Simulation summary

DFT-PBEsol predicts that MgZnO2 (space group No. 31) (+2% biaxial strain in the (001) plane, other dimensions held) has an average nearest-neighbor distance of 1.999 Å, a minimum distance from Zn to its nearest neighbors of 1.999 Å and a distance from zinc to the furthest atom in its first coordination sphere of 2.015 Å.
DFT-PBEsol predicts that RuWO5 (space group No. 38) (+3.38% shear strain between [010] and [001]) has an average nearest-neighbor distance of 1.878 Å, a minimum distance from Ru to its nearest neighbors of 1.869 Å and a distance from ruthenium to the furthest atom in its first coordination sphere of 2.102 Å.
DFT (r2SCAN) predicts that TiTaO4 (space group No. 115) (on the lattice of YTaO4) has an average nearest-neighbor distance of 1.991 Å and an average nearest-neighbor distance at the 4-coordinate Ti site of 2.018 Å.
DFT-PBEsol gives In2BSbAs2 (space group No. 44) (-2.25% biaxial strain in the (001) plane, other dimensions held) an average nearest-neighbor distance of 2.275 Å, a minimum distance from B to its nearest neighbors of 2.051 Å and a distance from boron to the furthest atom in its first coordination sphere of 2.051 Å.